[r2SCAN] CuPt₃Si₄Y₂ (P-4m2), (001) face, terminated by Y over Si: workfunction = 2.65 eV
[r2SCAN] CaIn₅Ni (P4/mmm), (112) face, terminated by 2 In over CaNiIn: surface energy γ = 0.65 J m-2